Computed values

1. 4H-silicon carbide, Ga at the C position (Ga_C), 4H structure, h site of the C sublattice, defect charge -1, 1 × 10^20 defects per cm³, scattering by free carriers omitted, mean over directions: PBEsol (partly with r2SCAN force constants) + T-matrix and Boltzmann transport (remark: the same calculation in r2SCAN missed its lab check on dopants that give free carriers; the defect's scattering is probably a little low) lattice thermal conductivity at 200 K 260 W/(m K), lattice thermal conductivity at 400 K 119 W/(m K), lattice thermal conductivity at 600 K 82.3 W/(m K)
2. reaction 2 MoOF4(g) + 3 HCHO(g) → Mo(s) + MoO2F2(g) + 3 CO(g) + 6 HF(g): RPBE//rev-vdW-DF2 (remark: this method missed its lab check, putting depositions too far uphill) electronic reaction energy 2.86 eV, reaction free energy with each gas at 1 bar (200 °C) -0.61 eV, reaction free energy with each gas at 1 bar (300 °C) -1.30 eV, reaction free energy with each gas at 1 bar (400 °C) -1.99 eV
3. amorphous InGaZnO_x (In/Ga/Zn molar ratio 10/1/1), O atom (bonded to 3 In and 1 Zn; 3.55 Å from the defect) at an O vacancy holding two H (charge +2; as one H on metal and a hydroxyl; the missing O was bonded to 2 In, 1 Ga and 1 Zn; nearest metals In at 2.1 Å, Zn at 2.2 Å, In at 2.2 Å, Ga at 2.4 Å and Ga at 3.7 Å): r2SCAN meta-GGA (remark: not checked against measurements; a learned potential made the glass; without the cell's charged background, about 0.2 eV higher per unit of positive charge; with the core hole its sign may differ) initial-state O 1s binding-energy shift (relative to its element's mean in the defect-free film) 0.35 eV, initial-state O 1s binding-energy shift (relative to the same atom without the defect) 0.12 eV
4. cubic tungsten mononitride [Pm3̄m], Al in solid solution, element-rich limits at μ_i = μ_i(pure element) or where a vacancy formation energy reaches zero, other compounds neglected: PBEsol on r2SCAN geometries (remark: not checked against measurements; this route is in doubt) equilibrium activation energy of diffusion as an interstitial, from its most stable site (W-rich) 7.49 eV, equilibrium activation energy of diffusion as an interstitial, from its most stable site (N-rich) 7.49 eV
5. amorphous SiO2 with 4.1 F per nm², etch step (*O)SiF3 + COF2(g) → *OCOF + SiF4(g) (COF2 breaking the last Si-O back bond; once the site has reacted with 1 HF), at the Si that starts bonded to F at 1.56, F at 1.57, F at 1.57 and O at 1.61 Å, whose 1.61 Å bond breaks, 1.45 nm² cell: HSE06-D3(BJ)//r2SCAN+rVV10 with a ωB97M-V cluster correction (remark: not checked against measurements; one patch of a glass that a learned potential made; one site of one small amorphous model; the surface is metastable, as it has a lower form) adsorption energy before reaction (negative if bound) -0.21 eV, reaction energy (from the separated reactants to the separated products) -0.26 eV, reaction energy (from the separated reactants to the adsorbed products, before desorption) -0.68 eV, desorption energy of the gaseous product 0.42 eV
6. amorphous In-Ga mixed oxide with a molar In-to-Ga ratio of 2:1, O atom (bonded to 3 In; 3.86 Å from the defect) at interstitial H (charge -1; as a hydroxyl; nearest metals Ga at 2.4 Å, In at 2.5 Å, Ga at 2.6 Å, In at 2.6 Å and In at 2.7 Å): r2SCAN meta-GGA (remark: such values missed their lab check; a learned potential made the glass; metals trap two of the electrons, and in HSE06 such forms are almost never as stable as charge +1) quadrupole coupling C_Q of ¹⁷O -2.09 MHz, field-gradient asymmetry η 0.76
7. Si-rich hydrogenated amorphous silicon nitride (a-SiN:H, 13 at.% H, Si₅₂N₅₆H₁₆ supercell), reaction Si-H + HF → Si-F + H2 of one molecule with one Si-H bond, at one 1.47 Å bond picked for a low transition state, with the attacked Si bonded to 1 H and 3 N, and the leaving H to 1 Si, with the molecule beside it, before it reacts: r2SCAN+rVV10 (remark: the glass is a bond-switching model) distance from the attacked Si to the leaving H 1.44 Å, distance from the attacked Si to the molecule's F 3.10 Å, distance from the molecule's F to the transferred H 1.02 Å, distance from the leaving H to the transferred H 1.76 Å
8. gas-phase dissociative electron attachment e⁻ + GaMe → Ga + CH3⁻: PBE0-D3(BJ)//ωB97X-D3(BJ) (remark: not checked against measurements) thermochemical threshold energy at 0 K 2.68 eV
9. cubic Li₂RhAl [F4̄3m]: DFT (PBEsol) (remark: not checked against measurements) squared Drude plasma energy 43.2 eV²
10. unsupported (100) nanosheet comprising 2 cationic layers of c-ZrO₂ (Fm-3m), symmetry-restricted, without adsorbates: r2SCAN+rVV10 (remark: not checked against measurements; keeps its phase only while its symmetry is held) mean bond length in cation layer 1 (counted from the surface, mean of both faces) 2.162 Å
11. gaseous Hf(OSiH2OSiH2Cl)Cl3: ωB97X-D3(BJ) dipole moment 4.36 D
12. Si(100)-(2×1) with one OH and one H on each dimer, all OH on the same side of the dimer row, after replacing 1.7 OH per nm² by Cl, lateral cell area of 1.18 nm²: r2SCAN+rVV10 mean Bader charge (added Cl bonded to 1 Si) -0.78 e, mean Cl-Si bond length (added Cl bonded to 1 Si) 2.100 Å
13. initially bare amorphous InGaZnO4, after replacing 3.4 O per nm² by S, 1.16 nm² cell: r2SCAN+rVV10 (remark: from a provisional projection; one patch of a glass that a learned potential made) mean ICOHP of the intact back bonds to O before the modification (surface Ga bonded to 1 S of the added atoms) -5.49 eV, mean ICOHP of the intact back bonds to O after the modification (surface Ga bonded to 1 S of the added atoms) -5.48 eV
14. cubic IrAl [Pm3̄m], Al-site vacancy (V_Al): r2SCAN meta-GGA (remark: not checked against measurements) migration volume 7.6 Å³, Vineyard attempt frequency 4.0 THz, magnitude of the saddle's imaginary frequency 6.2 THz
15. gaseous RuH(PF3)2⁺, singlet, cation of: hydridobis(trifluorophosphine)ruthenium: ωB97X-D3(BJ) Hirshfeld charge on the Ru atom 0.46 e, Hirshfeld charge on the H atom -0.02 e, Hirshfeld charge on each trifluorophosphine ligand 0.28 e
16. clean anatase TiO₂(101) surface, ordered monolayer of the phosphonic acid C10H6F17O3P (R-PO(OH)2 → RPO3H* + H*, R = 1H,1H,2H,2H-perfluorodecyl, H* on a surface anion): r2SCAN+rVV10 on rev-vdW-DF2 geometries (remark: not checked against measurements; a small difference, which magnifies errors) reaction energy per added molecule (on going from 2.07 to 2.58 per nm², negative if favourable) -4.1 eV, reaction energy per added molecule (on going from 2.58 to 3.45 per nm², negative if favourable) -2.7 eV